Simulation summary

r2SCAN meta-GGA run on amorphous InGaZnO4 of low density (5.24 g/cm³), Ga atom (bonded to 4 O; 3.57 Å from the defect) at an O vacancy holding one H (charge +1; as H on metal; the missing O was bonded to 1 Ga and 2 Zn; nearest metals Ga at 1.6 Å, Zn at 2.0 Å, Zn at 2.1 Å, Zn at 3.4 Å and Ga at 3.6 Å) (remark: not checked against measurements; a learned potential made the glass; without the cell's charged background, about 0.2 eV higher per unit of positive charge; with the core hole its sign may differ) finished: initial-state contribution to the Ga 1s binding energy shift from the average over Ga atoms in the defect-free film = 0.05 eV, initial-state Ga 1s core-level shift (CLS) from the same atom's binding energy in the pristine structure = 0.22 eV
r2SCAN meta-GGA run on amorphous Ga-Zn oxide (Ga:Zn = 5:1), Ga atom (bonded to 5 O; 3.85 Å from the defect) at interstitial H (charge +1; as a hydroxyl; nearest metals Ga at 2.4 Å, Ga at 2.6 Å, Ga at 2.6 Å, Ga at 2.8 Å and Ga at 3.4 Å) (remark: not checked against measurements; a learned potential made the glass; includes a lasting rearrangement of the glass; without the cell's charged background, about 0.2 eV higher per unit of positive charge; with the core hole its sign may differ) finished: initial-state contribution to the Ga 1s binding energy shift from the average over Ga atoms in the defect-free film = 0.08 eV, initial-state Ga 1s core-level shift (CLS) from the same atom's binding energy in the pristine structure = 0.07 eV
r2SCAN meta-GGA run on amorphous InGaZnO_x (In/Ga/Zn molar ratio 1/1/2), Ga atom (bonded to 5 O; 2.49 Å from the defect) at an O vacancy holding one H (charge +1; as H on metal; the missing O was bonded to 1 In, 1 Ga and 2 Zn; nearest metals Zn at 1.6 Å, In at 2.0 Å, Ga at 2.5 Å, Zn at 3.1 Å and Zn at 3.3 Å) (remark: not checked against measurements; a learned potential made the glass; includes a lasting rearrangement of the glass; without the cell's charged background, about 0.2 eV higher per unit of positive charge; with the core hole its sign may differ) finished: initial-state contribution to the Ga 1s binding energy shift from the average over Ga atoms in the defect-free film = 0.23 eV, initial-state Ga 1s core-level shift (CLS) from the same atom's binding energy in the pristine structure = 0.60 eV
r2SCAN meta-GGA run on amorphous InGaZnO_x (In/Ga/Zn molar ratio 4/2/3), Ga atom (bonded to 4 O; 2.49 Å from the defect) at interstitial H (charge -1; as H on metal; nearest metals Zn at 1.6 Å, Zn at 2.0 Å, Ga at 2.5 Å, In at 3.2 Å and In at 3.2 Å) (remark: not checked against measurements; a learned potential made the glass; usually not the lowest form at this charge; without the cell's charged background, about 0.2 eV higher per unit of positive charge; with the core hole its sign may differ) finished: initial-state contribution to the Ga 1s binding energy shift from the average over Ga atoms in the defect-free film = -0.10 eV, initial-state Ga 1s core-level shift (CLS) from the same atom's binding energy in the pristine structure = -0.24 eV
r2SCAN meta-GGA run on amorphous InGaZnO_x (In/Ga/Zn molar ratio 2/2/1), Ga atom (bonded to 5 O; 3.87 Å from the defect) at interstitial H (charge -1; as H on metal; nearest metals Zn at 1.6 Å, In at 1.9 Å, In at 3.0 Å, Zn at 3.3 Å and Zn at 3.3 Å) (remark: not checked against measurements; a learned potential made the glass; usually not the lowest form at this charge; includes a lasting rearrangement of the glass; without the cell's charged background, about 0.2 eV higher per unit of positive charge; with the core hole its sign may differ) finished: initial-state contribution to the Ga 1s binding energy shift from the average over Ga atoms in the defect-free film = -0.49 eV, initial-state Ga 1s core-level shift (CLS) from the same atom's binding energy in the pristine structure = -0.13 eV
r2SCAN meta-GGA run on amorphous In-Ga oxide (In:Ga = 3:1), Ga atom (with a share of the trapped electrons; neighbours O at 1.87, 1.87 and 1.90 Å; nearest metal Ga at 2.58 Å; 1.6 Å from the defect) at an O vacancy (charge 0; the missing O was bonded to 1 In and 2 Ga; nearest metals Ga at 1.6 Å, Ga at 1.9 Å, In at 2.0 Å, Ga at 3.2 Å and In at 3.2 Å) (remark: not checked against measurements; a learned potential made the glass; with the core hole its sign may differ) finished: initial-state contribution to the Ga 1s binding energy shift from the average over Ga atoms in the defect-free film = 0.30 eV, initial-state Ga 1s core-level shift (CLS) from the same atom's binding energy in the pristine structure = 0.29 eV
r2SCAN meta-GGA run on amorphous InGaZnO_x (In/Ga/Zn molar ratio 2/1/2), Ga atom (bonded to 4 O; 2.58 Å from the defect) at an O vacancy (charge +2; the missing O was bonded to 1 In and 2 Ga; nearest metals Ga at 2.6 Å, In at 2.7 Å, Ga at 2.8 Å, Zn at 3.3 Å and Ga at 3.3 Å) (remark: not checked against measurements; a learned potential made the glass; without the cell's charged background, about 0.2 eV higher per unit of positive charge; with the core hole its sign may differ) finished: initial-state contribution to the Ga 1s binding energy shift from the average over Ga atoms in the defect-free film = 0.38 eV, initial-state Ga 1s core-level shift (CLS) from the same atom's binding energy in the pristine structure = 0.41 eV
r2SCAN meta-GGA run on amorphous In-Ga-Zn oxide (In:Ga:Zn = 2:1:1), Ga atom (bonded to 4 O; 2.84 Å from the defect) at an O vacancy (charge 0; the missing O was bonded to 2 In and 1 Ga; nearest metals In at 1.6 Å, In at 1.8 Å, In at 2.7 Å, Ga at 2.8 Å and Ga at 3.4 Å) (remark: not checked against measurements; a learned potential made the glass; with the core hole its sign may differ) finished: initial-state contribution to the Ga 1s binding energy shift from the average over Ga atoms in the defect-free film = 0.16 eV, initial-state Ga 1s core-level shift (CLS) from the same atom's binding energy in the pristine structure = 0.46 eV